Calculations on 3-atom copper cluster on the (0001) surface of cobalt (lowest-energy structure found, unreacted with the surface) with r²SCAN+rVV10 (remark: this method missed its lab check) yield an energy gain per atom on clustering of isolated adatoms (positive if clustering is favorable) of 0.24 eV, a single-atom removal energy, referenced to an isolated adatom on the surface of 0.49 eV, a formation energy per metal atom (reference: bulk metal) of 0.52 eV and an E_b/n relative to isolated gas-phase atoms (positive = bound) of 3.61 eV.
With ωB97M-V//ωB97X-D3(BJ), we obtain for the gas-phase dissociation HfCp(OH)2 → Hf(OH)2 + Cp (remark: not checked against measurements) a bond dissociation energy at 0 K of 4.14 eV.
Calculations on the reaction O-H* + APTES → O-Si(OEt)2(C3H8N)* + EtOH (APTES = (3-aminopropyl)triethoxysilane) on a-HfO2 with an OH site density of 6.7 sites/nm² (in-plane cell area 1.19 nm²) with rev-vdW-DF2//r²SCAN+rVV10 (remark: not checked against measurements; one patch of a glass that a learned potential made) yield an energy change of reaction from isolated reactants to adsorbed products of -1.92 eV, a ΔE_rxn (separated reactants → separated products) of -1.35 eV and a by-product desorption energy of 0.57 eV.
With DD-RSH-CAM, we obtain for the point defect N_{i} in zincblende CdS a r_min(N–S), charge state q = +3 of 1.45 Å, a r_min(N–S), charge state q = +1 of 1.55 Å and a r_min(N–S), charge state q = 0 of 1.66 Å.